Simulation summary

According to PBE, the point defect Sb<sub>Te</sub> (site 2 of 2) in a sheet of Ge<sub>4</sub>Te<sub>3</sub>Se (x_Sb = 16.7%) (remark: doubtful) has a net spin magnetic moment per cell of 0.311 Bohr magnetons and a maximum local spin moment of 0.028 Bohr magnetons.
According to PBE, the point defect Fe<sub>Ru</sub> in a sheet of RuOCl<sub>2</sub> (in-plane strain ε<sub>xx</sub> = ε<sub>yy</sub> = -1%, 25% Fe) has a net spin magnetic moment per cell of 2.332 Bohr magnetons and a maximum local spin moment of 2.681 Bohr magnetons.
According to r2SCAN, the point defect V<sub>H</sub><sup>0</sup> in cubic BaLiH<sub>3</sub> (Pm-3m) (40-atom simulation cell) has a net spin magnetic moment per cell of 1 Bohr magnetons and a maximum local spin moment of 0.025 Bohr magnetons.
According to r²SCANh+D4, triclinic In<sub>8</sub>O<sub>11</sub>N (P1) (distant pair) has a net spin magnetic moment per cell of 2 Bohr magnetons and a maximum local spin moment of 0.691 Bohr magnetons.